[LAK on r2SCAN geometries] amorphous InGaZnO4, Ga atom (bonded to 4 O; 3.81 Å from the defect) at interstitial H (charge +1; as a hydroxyl; nearest metals Ga at 2.4 Å, Ga at 2.7 Å, Zn at 2.7 Å, Ga at 2.8 Å and Ga at 3.2 Å) (remark: such values missed their lab check; a learned potential made the glass; includes a lasting rearrangement of the glass): quadrupole coupling C_Q of ⁷¹Ga = 12.2 MHz